Calculated properties

1. Lu4 S1 Te5 (#6): DFT (PBEsol) (remark: doubtful) static relative permittivity 17.7